PBEsol on HSE06 geometries predicts that N on O's site next to N on O's site in hexagonal La2O3 in P-3m1 (charge +3, spin 1/2, on the O site with 4 La at a mean 2.39 Å and the O site with 4 La at a mean 2.39 Å, about Ci symmetry, nucleus: O with 4 La at 2.37 to 2.45 Å, 2.86 Å from the atom with the most spin, mean of 2 alike) has an isotropic ¹⁷O hyperfine coupling a of -2.45 MHz, an axial ¹⁷O hyperfine coupling b (A∥ = a + 2b) of -2.01 MHz, a quadrupole coupling eQVzz/h of ¹⁷O of -0.53 MHz and a net spin on the atom (in its Voronoi cell) of 0.014 electrons.